First-principles data

crystal & space group & system & functional & remark & result \\
\hline
cubic Au & Fm$\bar{3}$m, cubic & under (001)[110] shear, all other stress components relaxed & r2SCAN meta-GGA & not checked against measurements; approximate; only a few wavevectors were tested & Cauchy stress at the first lattice instability (elastic type) 1.36 GPa; engineering shear strain at the onset of instability 7.1 % \\
hexagonal Ru & P6$_{3}$/mmc, hexagonal & [10$\bar{1}$0] compression with full transverse and shear relaxation & r2SCAN meta-GGA & not checked against measurements; approximate; only a few wavevectors were tested & ideal strength (true stress, limited by phonon instability) 61.8 GPa; compressive strain (L$_{0}$ − L)/L$_{0}$ at the first loss of stability 10.1 % \\